Relaxed structures from a DFT study of Te on Sb's site at the Sb core of the 90° Shockley partial in GaSb (F-43m)

They can include metastable forms and reference structures, such as a clean host or a free molecule. Learned potentials proposed many of the starting structures, and made any amorphous part.

The defect in the dipole's cell (Ga288Sb287Te, charge -2, net moment 1 μB), relaxed in r2SCAN:
576
Lattice="21.2393 -21.3152 0.0118 23.7565 21.3152 -0.032 0 0 17.3492" pbc="T T T"
Sb 22.123 -18.212 0.015
Ga 24.596 -17.317 0.011
Sb 24.486 -14.662 0.006
Sb 16.988 -14.627 0.006
Ga 19.493 -13.746 0.009
Sb 11.883 -11.103 0.013
Sb 19.446 -11.083 0.006
Ga 21.952 -10.206 0.002
Sb 21.973 -7.547 0.004
Ga 31.869 -6.773 0.007
Ga 24.478 -6.662 -0.003
Ga 9.3 -6.628 0.013
Sb 31.913 -4.158 -0.006
Sb 9.207 -3.962 0.017
Sb 24.58 -4.003 -0.003
Sb 39.164 -4.031 0.008
Ga 4.146 -3.11 0.015
Ga 19.645 -3.103 -0.001
Sb 20 -0.456 0
Sb 41.319 -0.45 -0.005
Ga 1.246 0.446 0.038
Ga 22.518 0.456 -0.009
Ga 38.8 0.46 -0.011
Sb 30.528 3.004 0.001
Sb 22.86 3.103 -0.004
Sb 38.366 3.109 -0.009
Sb 15.518 3.239 -0.004
Ga 33.177 3.804 0.038
Ga 25.395 3.995 -0.002
Ga 40.862 4.025 -0.02
Ga 17.995 4.065 -0.002
Sb 33.129 6.528 0.009
Sb 18.065 6.699 -0.004
Sb 25.51 6.656 -0.005
Ga 28.041 7.52 0.001
Ga 35.641 7.514 -0.011
Ga 20.551 7.575 -0.009
Sb 20.57 10.223 -0.008
Sb 28.07 10.189 -0.006
Ga 15.603 11.068 0.003
Ga 23.06 11.111 -0.013
Ga 30.589 11.074 0.003
Sb 15.566 13.704 0.026
Sb 30.556 13.749 -0.01
Sb 23.017 13.767 -0.015
Ga 18.025 14.634 -0.008
Ga 25.513 14.65 -0.016
Sb 25.407 17.308 -0.02
Ga 20.378 18.203 -0.013
Ga 34.339 -3.143 0.056
Sb 33.862 -0.558 0.093
Sb 3.785 -0.452 0.101
Ga 8.601 0.428 0.077
Ga 14.937 0.682 0.341
Ga 12.653 0.669 1.341
Sb 13.219 -3.862 2.001
Sb 11.879 3.161 2.022
Sb 30.628 -11.09 2.139
Ga 13.167 -6.552 2.091
Ga 15.847 -3.044 2.14
Ga 26.247 0.453 2.142
Ga 42.532 0.476 2.146
Ga 7.035 4.055 2.12
Ga 14.289 4.155 2.129
Ga 9.421 7.599 2.093
Sb 21.644 17.299 2.146
Ga 24.116 18.193 2.145
Sb 18.392 -18.187 2.182
Ga 20.879 -17.297 2.184
Sb 20.755 -14.643 2.177
Sb 28.194 -14.621 2.15
Ga 23.245 -13.762 2.173
Ga 15.708 -13.744 2.18
Sb 15.674 -11.07 2.168
Sb 23.192 -11.109 2.169
Ga 33.128 -10.266 2.157
Ga 10.624 -10.174 2.186
Ga 18.192 -10.184 2.179
Ga 25.678 -10.218 2.169
Sb 25.685 -7.573 2.168
Sb 33.107 -7.643 2.163
Sb 10.631 -7.474 2.176
Sb 18.213 -7.517 2.185
Ga 28.176 -6.712 2.158
Ga 35.565 -6.72 2.198
Ga 20.739 -6.647 2.177
Sb 28.218 -4.069 2.162
Sb 35.506 -4.087 2.222
Sb 5.454 -3.978 2.193
Sb 20.855 -3.987 2.184
Ga 30.709 -3.279 2.157
Ga 23.382 -3.092 2.173
Ga 37.932 -3.124 2.179
Ga 7.959 -3.025 2.229
Te 31.1 -0.638 2.167
Sb 37.598 -0.475 2.156
Sb 16.401 -0.429 2.239
Sb 23.698 -0.442 2.173
Ga 18.891 0.451 2.199
Sb 34.556 2.972 2.208
Sb 4.6 3.098 2.17
Sb 19.149 3.107 2.167
Sb 26.65 3.094 2.157
Ga 29.243 3.924 2.163
Ga 21.648 4.004 2.166
Ga 37.044 3.979 2.168
Sb 29.315 6.607 2.158
Sb 36.955 6.649 2.155
Sb 21.765 6.662 2.16
Sb 14.353 6.765 2.16
Ga 31.869 7.458 2.18
Ga 16.846 7.579 2.165
Ga 24.268 7.556 2.16
Sb 16.848 10.212 2.169
Sb 24.305 10.217 2.158
Sb 31.878 10.165 2.164
Ga 19.324 11.106 2.158
Ga 26.814 11.103 2.158
Sb 19.279 13.753 2.155
Sb 26.786 13.768 2.156
Ga 21.756 14.647 2.153
Ga 29.296 14.67 2.161
Sb 23.791 20.854 2.156
Ga 35.02 0.31 2.293
Ga 5.09 0.454 2.254
Sb 7.681 -0.36 2.416
Sb 12.664 -0.379 3.869
Ga 12.072 -2.975 4.224
Ga 10.675 4.113 4.221
Sb 10.66 6.741 4.246
Sb 24.487 -14.656 4.343
Sb 16.997 -14.633 4.346
Ga 26.964 -13.763 4.334
Ga 19.499 -13.75 4.348
Sb 19.453 -11.09 4.342
Sb 26.91 -11.118 4.333
Ga 14.392 -10.16 4.328
Ga 21.957 -10.21 4.34
Ga 29.391 -10.239 4.315
Sb 21.981 -7.553 4.34
Sb 29.382 -7.608 4.328
Sb 14.403 -7.465 4.301
Ga 31.874 -6.789 4.324
Ga 24.481 -6.658 4.339
Sb 31.889 -4.174 4.334
Sb 24.589 -4.005 4.339
Sb 39.194 -4.032 4.327
Ga 4.112 -3.123 4.349
Ga 19.605 -3.082 4.349
Ga 27.093 -3.118 4.345
Sb 27.394 -0.473 4.322
Sb 41.367 -0.444 4.318
Ga 1.252 0.455 4.338
Ga 38.858 0.474 4.256
Sb 30.498 2.979 4.319
Sb 15.437 3.105 4.272
Sb 22.869 3.106 4.332
Sb 38.376 3.112 4.331
Sb 8.21 3.228 4.323
Ga 17.924 3.991 4.329
Ga 25.405 3.998 4.324
Ga 40.87 4.024 4.325
Sb 18.036 6.647 4.329
Sb 25.522 6.663 4.322
Ga 20.526 7.541 4.326
Ga 28.054 7.539 4.315
Ga 35.639 7.498 4.327
Ga 13.133 7.61 4.329
Sb 13.121 10.231 4.331
Sb 20.556 10.195 4.322
Sb 28.094 10.216 4.319
Ga 15.61 11.085 4.334
Ga 23.046 11.093 4.326
Ga 30.62 11.12 4.32
Sb 15.577 13.718 4.342
Sb 23.006 13.75 4.322
Sb 30.621 13.814 4.319
Ga 18.04 14.636 4.324
Ga 25.499 14.636 4.321
Sb 25.383 17.293 4.318
Ga 20.404 18.207 4.317
Sb 22.133 -18.205 4.354
Ga 24.607 -17.307 4.352
Sb 11.882 -11.114 4.35
Ga 16.948 -6.605 4.352
Ga 9.384 -6.507 4.353
Sb 17.032 -3.933 4.362
Sb 9.408 -3.795 4.357
Ga 34.319 -3.199 4.411
Sb 3.762 -0.462 4.354
Sb 19.959 -0.435 4.426
Ga 29.922 0.341 4.385
Ga 15.148 0.432 4.388
Ga 22.502 0.458 4.368
Ga 33.164 3.763 4.369
Sb 33.128 6.5 4.351
Sb 33.946 -0.599 4.611
Ga 8.793 0.661 4.691
Ga 11.073 0.654 5.695
Sb 31.323 -0.584 6.407
Sb 37.753 -0.473 6.435
Sb 11.824 3.144 6.368
Ga 9.432 7.582 6.435
Sb 18.386 -18.198 6.53
Ga 20.875 -17.304 6.528
Sb 20.755 -14.646 6.52
Sb 28.193 -14.612 6.518
Ga 23.247 -13.762 6.516
Ga 15.705 -13.749 6.508
Sb 15.672 -11.076 6.493
Sb 23.196 -11.105 6.511
Sb 30.634 -11.097 6.479
Ga 10.621 -10.178 6.515
Ga 18.191 -10.198 6.507
Ga 25.684 -10.209 6.499
Ga 33.118 -10.23 6.506
Sb 25.7 -7.56 6.505
Sb 33.106 -7.606 6.508
Sb 10.628 -7.479 6.519
Sb 18.219 -7.535 6.502
Ga 35.59 -6.752 6.532
Ga 20.741 -6.657 6.506
Ga 28.194 -6.682 6.497
Ga 13.16 -6.555 6.491
Sb 35.55 -4.127 6.547
Sb 5.427 -4.014 6.507
Sb 20.859 -4 6.503
Sb 28.279 -4.04 6.506
Sb 13.206 -3.863 6.481
Ga 7.918 -3.055 6.505
Ga 23.384 -3.101 6.506
Ga 30.758 -3.149 6.476
Ga 37.963 -3.136 6.489
Sb 23.724 -0.454 6.511
Ga 26.234 0.462 6.494
Ga 42.567 0.466 6.488
Sb 4.6 3.111 6.512
Sb 19.124 3.097 6.504
Sb 26.64 3.103 6.491
Ga 14.309 4.012 6.458
Ga 21.639 3.991 6.496
Ga 29.221 3.951 6.464
Ga 37.046 3.966 6.513
Ga 7.045 4.067 6.52
Sb 29.301 6.626 6.481
Sb 36.955 6.64 6.496
Sb 14.334 6.661 6.476
Sb 21.759 6.653 6.495
Ga 16.817 7.547 6.492
Ga 24.267 7.541 6.491
Ga 31.848 7.487 6.487
Sb 16.836 10.191 6.498
Sb 24.301 10.203 6.491
Sb 31.87 10.183 6.488
Ga 19.321 11.08 6.489
Ga 26.811 11.082 6.488
Sb 19.285 13.727 6.481
Sb 26.774 13.746 6.487
Ga 21.758 14.643 6.492
Ga 29.28 14.64 6.482
Sb 21.654 17.298 6.487
Ga 24.128 18.199 6.493
Sb 23.853 20.867 6.504
Ga 15.798 -3.002 6.555
Sb 7.338 -0.437 6.612
Ga 4.859 0.447 6.562
Ga 18.658 0.457 6.587
Sb 34.543 2.988 6.583
Sb 16.058 -0.342 6.739
Ga 35.237 0.377 6.695
Sb 11.07 -0.411 8.203
Ga 30.001 0.405 8.519
Ga 29.411 -10.203 8.647
Sb 14.435 -7.52 8.637
Sb 39.197 -4.083 8.64
Ga 11.702 -3.005 8.551
Sb 27.443 -0.457 8.639
Ga 38.894 0.415 8.612
Sb 30.458 3.046 8.639
Ga 10.689 4.091 8.555
Sb 10.651 6.718 8.601
Ga 13.134 7.568 8.638
Sb 13.123 10.194 8.643
Ga 18.045 14.595 8.649
Sb 22.135 -18.21 8.697
Ga 24.605 -17.309 8.691
Sb 24.497 -14.652 8.683
Sb 16.977 -14.641 8.684
Ga 19.485 -13.752 8.687
Ga 26.96 -13.717 8.675
Sb 11.878 -11.11 8.687
Sb 19.442 -11.089 8.682
Sb 26.921 -11.076 8.67
Ga 14.399 -10.2 8.664
Ga 21.95 -10.207 8.678
Sb 29.422 -7.562 8.661
Sb 21.974 -7.548 8.68
Ga 24.479 -6.656 8.674
Ga 31.913 -6.698 8.675
Ga 9.298 -6.627 8.686
Ga 16.972 -6.646 8.674
Sb 31.945 -4.058 8.665
Sb 9.205 -3.961 8.691
Sb 17.091 -3.984 8.668
Sb 24.591 -4 8.677
Ga 4.148 -3.115 8.695
Ga 19.64 -3.104 8.676
Ga 27.1 -3.1 8.664
Sb 20 -0.456 8.676
Sb 41.393 -0.464 8.659
Ga 1.269 0.448 8.74
Ga 22.517 0.458 8.665
Sb 8.273 3.107 8.657
Sb 22.863 3.105 8.668
Sb 38.359 3.052 8.675
Sb 15.52 3.238 8.67
Ga 33.074 3.863 8.678
Ga 25.4 3.995 8.663
Ga 40.848 4.013 8.67
Ga 17.997 4.069 8.67
Sb 33.102 6.567 8.662
Sb 18.065 6.704 8.665
Sb 25.511 6.655 8.664
Ga 28.043 7.516 8.659
Ga 35.627 7.505 8.656
Ga 20.553 7.575 8.665
Sb 20.57 10.223 8.665
Sb 28.069 10.186 8.66
Ga 15.607 11.063 8.671
Ga 23.062 11.106 8.662
Ga 30.588 11.07 8.662
Sb 15.575 13.696 8.691
Sb 30.555 13.746 8.658
Sb 23.019 13.76 8.662
Ga 25.515 14.643 8.662
Sb 25.409 17.302 8.66
Ga 20.398 18.186 8.657
Ga 34.444 -3.266 8.778
Sb 3.799 -0.455 8.79
Ga 8.599 0.427 8.754
Ga 14.939 0.681 9.014
Sb 34.942 -0.684 9.175
Ga 12.654 0.668 10.014
Sb 37.538 -0.634 10.62
Sb 13.218 -3.861 10.675
Sb 11.88 3.159 10.695
Sb 28.195 -14.623 10.825
Ga 23.248 -13.756 10.847
Sb 15.647 -11.112 10.842
Sb 23.2 -11.101 10.842
Sb 30.626 -11.096 10.811
Ga 33.124 -10.278 10.823
Ga 25.689 -10.201 10.842
Sb 33.106 -7.657 10.825
Sb 25.709 -7.55 10.839
Sb 10.629 -7.472 10.849
Ga 28.203 -6.666 10.827
Ga 13.165 -6.551 10.765
Sb 28.295 -4.014 10.828
Ga 37.988 -3.237 10.821
Ga 23.375 -3.095 10.844
Ga 30.795 -3.145 10.841
Ga 15.845 -3.043 10.815
Sb 31.032 -0.487 10.768
Ga 26.235 0.455 10.817
Ga 42.522 0.464 10.842
Sb 4.605 3.096 10.847
Sb 19.153 3.111 10.841
Sb 26.639 3.097 10.833
Ga 36.932 3.841 10.824
Ga 29.22 3.947 10.835
Ga 21.655 4.005 10.843
Ga 7.037 4.054 10.796
Ga 14.291 4.154 10.802
Sb 29.303 6.623 10.834
Sb 36.885 6.556 10.822
Sb 21.767 6.664 10.837
Sb 14.354 6.763 10.832
Ga 31.849 7.485 10.847
Ga 9.42 7.594 10.766
Ga 16.847 7.576 10.837
Ga 24.274 7.553 10.837
Sb 16.849 10.208 10.842
Sb 24.306 10.213 10.835
Sb 31.87 10.183 10.835
Ga 19.326 11.101 10.836
Ga 26.819 11.092 10.834
Sb 19.279 13.746 10.836
Sb 26.788 13.759 10.834
Ga 21.757 14.638 10.831
Ga 29.297 14.661 10.836
Sb 21.644 17.289 10.827
Ga 24.116 18.188 10.826
Sb 23.786 20.849 10.847
Sb 18.397 -18.198 10.857
Ga 20.883 -17.297 10.861
Sb 20.756 -14.643 10.851
Ga 15.654 -13.803 10.851
Ga 10.621 -10.171 10.858
Ga 18.169 -10.211 10.852
Sb 18.201 -7.536 10.859
Ga 35.584 -6.817 10.903
Ga 20.728 -6.658 10.85
Sb 5.455 -3.985 10.871
Sb 20.848 -3.995 10.859
Ga 7.959 -3.027 10.906
Sb 16.404 -0.427 10.914
Sb 23.69 -0.444 10.853
Ga 5.097 0.452 10.94
Ga 18.894 0.454 10.874
Sb 34.283 2.988 10.899
Sb 35.559 -4.199 10.956
Sb 7.684 -0.362 11.096
Ga 33.514 0.415 11.092
Sb 12.665 -0.378 12.543
Ga 12.072 -2.974 12.898
Sb 41.23 -0.461 12.945
Ga 38.644 0.432 12.917
Sb 15.439 3.107 12.947
Ga 10.676 4.108 12.895
Sb 10.66 6.735 12.918
Sb 22.137 -18.209 13.027
Ga 24.61 -17.308 13.026
Sb 16.972 -14.657 13.014
Sb 24.486 -14.658 13.015
Ga 19.481 -13.765 13.016
Ga 26.962 -13.767 13.007
Sb 11.88 -11.112 13.019
Sb 19.444 -11.103 13.013
Sb 26.907 -11.121 13.005
Ga 14.389 -10.162 12.999
Ga 21.951 -10.216 13.01
Ga 29.387 -10.246 12.987
Sb 21.98 -7.557 13.01
Sb 29.375 -7.615 12.995
Sb 14.402 -7.467 12.973
Ga 31.873 -6.827 12.991
Ga 24.481 -6.657 13.004
Ga 16.946 -6.607 13.025
Ga 9.384 -6.508 13.028
Sb 31.878 -4.215 12.988
Sb 24.597 -4.002 13.003
Sb 39.187 -4.048 13.028
Sb 17.03 -3.934 13.036
Sb 9.409 -3.797 13.032
Ga 4.111 -3.127 13.027
Ga 19.602 -3.082 13.021
Ga 27.103 -3.105 12.994
Sb 3.756 -0.466 13.034
Sb 27.401 -0.457 13.002
Ga 1.242 0.449 13.024
Ga 29.927 0.394 12.99
Ga 22.503 0.457 13.048
Sb 30.451 3.032 13.028
Sb 22.873 3.105 13.012
Sb 38.323 3.086 12.983
Sb 8.212 3.224 12.998
Ga 17.926 3.992 13.003
Ga 25.411 3.998 13.008
Ga 40.842 3.995 12.979
Sb 18.037 6.648 13.004
Sb 33.098 6.579 13.045
Sb 25.524 6.662 13.005
Ga 20.526 7.544 13.005
Ga 28.058 7.532 13.009
Ga 35.631 7.501 12.997
Ga 13.132 7.603 13.001
Sb 13.118 10.222 13.001
Sb 20.553 10.2 13.005
Sb 28.095 10.21 13.003
Ga 15.615 11.05 13.022
Ga 23.046 11.092 13.004
Ga 30.619 11.117 13.004
Sb 23.003 13.749 13.003
Sb 30.622 13.811 12.999
Ga 18.036 14.621 13.011
Ga 25.498 14.631 12.999
Sb 25.381 17.289 12.997
Ga 20.391 18.203 12.99
Ga 34.307 -3.279 13.105
Sb 19.959 -0.434 13.103
Ga 15.149 0.434 13.063
Ga 33.068 3.884 13.083
Sb 15.586 13.674 13.052
Ga 8.798 0.659 13.368
Sb 33.862 -0.687 13.486
Ga 11.077 0.654 14.372
Sb 31.236 -0.673 15.033
Sb 11.825 3.144 15.044
Ga 42.464 0.451 15.14
Ga 14.309 4.013 15.133
Ga 9.43 7.574 15.107
Sb 18.372 -18.202 15.186
Ga 20.866 -17.311 15.19
Sb 20.746 -14.653 15.189
Sb 28.191 -14.617 15.191
Ga 23.239 -13.769 15.186
Ga 15.709 -13.742 15.181
Sb 15.675 -11.071 15.164
Sb 23.189 -11.111 15.182
Sb 30.628 -11.108 15.151
Ga 10.623 -10.177 15.191
Ga 18.194 -10.195 15.179
Ga 25.677 -10.218 15.171
Ga 33.115 -10.249 15.178
Sb 25.689 -7.568 15.174
Sb 33.092 -7.63 15.185
Sb 10.629 -7.479 15.193
Sb 18.222 -7.533 15.174
Ga 35.572 -6.769 15.219
Ga 20.744 -6.656 15.176
Ga 28.182 -6.7 15.165
Ga 13.162 -6.554 15.163
Sb 28.249 -4.056 15.167
Sb 5.429 -4.015 15.183
Sb 20.861 -3.998 15.172
Sb 13.207 -3.862 15.154
Ga 30.749 -3.269 15.157
Ga 37.922 -3.157 15.186
Ga 7.92 -3.056 15.18
Ga 23.387 -3.101 15.171
Ga 15.798 -3.001 15.229
Sb 23.733 -0.453 15.191
Sb 37.647 -0.497 15.163
Ga 4.863 0.446 15.233
Ga 26.246 0.461 15.178
Sb 34.545 3.03 15.203
Sb 4.6 3.108 15.185
Sb 19.124 3.097 15.179
Sb 26.641 3.102 15.186
Ga 29.222 3.943 15.203
Ga 21.638 3.991 15.173
Ga 37.042 3.994 15.176
Ga 7.045 4.064 15.193
Sb 29.304 6.621 15.188
Sb 14.333 6.662 15.152
Sb 21.759 6.653 15.173
Sb 36.957 6.661 15.165
Ga 16.819 7.538 15.173
Ga 24.267 7.542 15.171
Ga 31.845 7.499 15.21
Sb 16.839 10.179 15.189
Sb 24.301 10.203 15.17
Sb 31.868 10.191 15.183
Ga 19.316 11.09 15.174
Ga 26.811 11.083 15.169
Sb 19.275 13.741 15.179
Sb 26.775 13.746 15.164
Ga 29.281 14.638 15.16
Ga 21.75 14.651 15.169
Sb 21.639 17.309 15.168
Ga 24.116 18.203 15.165
Sb 23.786 20.865 15.161
Sb 35.513 -4.145 15.263
Sb 7.341 -0.439 15.286
Ga 18.656 0.458 15.262
Sb 16.056 -0.341 15.414
Ga 35.196 0.435 15.437
Sb 11.072 -0.412 16.878
Ga 11.704 -3.006 17.226
Ga 10.689 4.093 17.23
Ga 26.95 -13.733 17.347
Sb 26.903 -11.097 17.344
Ga 14.405 -10.193 17.337
Ga 29.391 -10.236 17.32
Sb 29.381 -7.605 17.334
Sb 14.439 -7.514 17.309
Ga 16.977 -6.642 17.346
Sb 17.095 -3.981 17.341
Ga 27.087 -3.116 17.333
Sb 27.463 -0.477 17.318
Ga 30.04 0.356 17.255
Sb 8.273 3.107 17.332
Sb 10.65 6.719 17.277
Ga 13.133 7.57 17.316
Sb 13.12 10.197 17.323
